Calculated properties

compound  theory  remark  result
gas-phase reaction IrF6 → IrF5 + F  RPBE//PBE0-D3(BJ)  not checked against measurements  reaction enthalpy at 298 K 333.3 kJ/mol
gas-phase oxidative addition of H2 to RhH(CO)3 to form RhH3(CO)3  r2SCAN-D4//ωB97X-D3(BJ)  the same calculation in ωB97M-V missed its lab check on transition metals' reaction enthalpies  reaction enthalpy at 298 K -27.9 kJ/mol
gas-phase reaction NbH3Cp2 → NbH2(cyclo[CCHCHCHCH])Cp + H2  rev-vdW-DF2//PBE0-D3(BJ)  not checked against measurements  reaction enthalpy at 298 K 235.2 kJ/mol
gas-phase reaction cyclo[C(CH2CH3)(SiCl3)CHCHCHCH] → cyclo[C(CHCH3)CHCHCHCH] + SiHCl3  r2SCAN+rVV10//PBE0-D3(BJ)  not checked against measurements  reaction enthalpy at 298 K 114.9 kJ/mol
the gas-phase reaction Mg(NEtMe)2 → Mg(NHMe)(NEtMe) + C2H4  CCSD(T)//PBE0-D3(BJ)  not checked against measurements  reaction enthalpy at 298 K 82.5 kJ/mol
the gas-phase ligand exchange NbI5 + SiH3N(CH3)2 → Nb(N(CH3)2)I4 + SiH3I  ωB97M-V//ωB97X-D3(BJ)  not checked against measurements  reaction enthalpy at 298 K -53.2 kJ/mol; Gibbs energy of reaction at 100 °C and 1 bar -53.3 kJ/mol; Gibbs energy of reaction at 200 °C and 1 bar -53.2 kJ/mol; Gibbs energy of reaction at 300 °C and 1 bar -53.1 kJ/mol; Gibbs energy of reaction at 400 °C and 1 bar -53.1 kJ/mol
the gas-phase reaction Sc(N(CH3)2)3 → ScH(N(CH3)2)2 + CH3NCH2  ωB97M-V//PBE0-D3(BJ)  not checked against measurements  reaction enthalpy at 298 K 188.6 kJ/mol
gas-phase ligand-exchange reaction TaBr5 + AlCl3 → TaBr4Cl + AlBrCl2  PBE0-D3(BJ)//ωB97X-D3(BJ)  not checked against measurements  reaction enthalpy at 298 K -1.5 kJ/mol